DFT results

With r2SCAN, we obtain for the (100) surface plane of ZrLi [P4/nmm] (9.0 Å thick film) an E_vac − E_F of 2.97 eV.

Calculations on InAsCrO₆ [P312] with MACE-MPA-0 (machine-learned potential) yield an arithmetic mean of the Voigt and Reuss shear moduli of 72.77 GPa, an aggregate Young's modulus Y (VRH) of 188.3 GPa, a highest zone-center phonon frequency of the computed cell of 597.8 cm⁻¹, a Poisson's ratio ν_H in the Hill approximation of 0.294, a longitudinal sound speed in the polycrystalline material of 6.633 km s⁻¹ and an aggregate shear-wave velocity V_S of 3.583 km s⁻¹.

When ZnTe (F-43m) is measured, the formation enthalpy is -119.2 kJ/mol (zincblende, 298 K). With MACE-MPA-0+D3(BJ) (machine-learned potential), we obtain for zinc telluride a formation energy of -0.38 eV/atom.

Calculations on a Na-for-Ca substitution (4-fold site) in orthorhombic dicalcium silicide [Pnma] (substitution level 1/16) with revPBE (remark: doubtful: it includes the strain energy of another functional's geometry) yield a ΔE_sub of 1.13 eV.

With LDA, we obtain for the (010) surface plane of TiMoSi₂ [P6̄m2] (7.3 Å thick film) an E_vac − E_F of 4.04 eV.

Calculations on a (0001) film of cobalt (approx. thickness 12 Å, Cu instead of the outermost Co) with LDA yield a D(E) averaged from about 0.2 eV below to about 0.2 eV above E_F of 0.822 states/eV per atom, a spin polarization ratio near the Fermi energy of -54.85 % and a largest atomic spin magnetic moment of 1.623 μB.

Calculations on PbFe₂S₃ [Cmcm] with r2SCAN (remark: doubtful: it includes the strain energy of another functional's geometry) yield a formation energy of -0.30 eV/atom.

Calculations on xenotime YPO4 [I41/amd] with PBEsol yield a formation energy of -3.16 eV/atom.

With LDA, we obtain for a Ba-for-K substitution (14-fold site) in K₂H₄PN [Pm] (substitution level 1/8) (remark: doubtful: it includes the strain energy of another functional's geometry) a ΔE_sub of -0.35 eV.

With MACE-MPA-0 (machine-learned potential), we obtain for CoPtCu [P3m1] a compression modulus of 184 GPa.

Experimentally, bulk TiO2 (anatase, I41/amd) has a band gap of 3.2 eV (bulk). Calculations on the (110) surface of anatase TiO2 [I41/amd] (9.3 Å film) with HSE06 yield a theoretical energy band gap of 3.80 eV.

With PET-OMat-S (machine-learned potential), we obtain for TiW₄ [C2/m] a frequency of the lowest Γ-point optical mode (negative values denote imaginary frequencies) of 122.8 cm⁻¹.